Calculated properties

| crystal | space group | case | theory | remark | result |
|---|---|---|---|---|---|
| CaZnCl4 | - | sheet | r2SCAN+D3(BJ) | - | electron affinity 3.43 eV |
| Mg2PdZn | P4/mmm | -3% uniaxial strain along [110], other dimensions held | DFT (r2SCAN) | doubtful | mean Fermi velocity 9.887 10⁵ m/s |
| cubic Rb3Bi | - | - | SCAN | - | formation energy -0.41 eV per atom |
| IrNiGe2 | Pmn21 | +0.5% biaxial strain in the (001) plane | DFT (PBE) | doubtful | density of states within about 0.2 eV of the Fermi level 0.198 states/eV per atom |